Simulation summary

| Compound | Symmetry | Theory | Result | experimental value |
|---|---|---|---|---|
| Cr2Cd2C | P-3m1 | r²SCAN | magnetic moment per atom 0.00 μ_B/atom | - |
| Sr2RhSe3F | P21/c | r²SCAN | formation energy per atom -1.89 eV atom⁻¹ | - |
| Ni2MoO6 | P-1 | r²SCAN+U | V/N 14.4 Å³ per atom | - |
| BiCoTi | F-43m, #216 | r²SCAN | theoretical density 9.77 g cm⁻³; cohesive energy 4.17 eV atom⁻¹ | - |
| Fe2O3 | Ia-3, #206 | PBEsol+DMFT at 600 K, paramagnetic | largest DMFT instantaneous local moment m_inst along the spin quantisation axis 4.75 Bohr magnetons; largest long-lived local moment along one axis in paramagnetic DMFT 4.72 Bohr magnetons; DMFT band gap in the paramagnetic phase 4.0 eV | band gap 1.9 eV (β) |
| Sn2Al3F17 | C2, #5 | r²SCAN | theoretical density 3.66 g cm⁻³; cohesive energy 4.72 eV atom⁻¹ | - |
| Mn2MoO6 | Pbcn | r²SCAN+U | formation energy per atom -1.96 eV atom⁻¹ | - |
| TiFeO3F | P4_1, #76 | r²SCAN+U | V/N 10.8 Å³ per atom | - |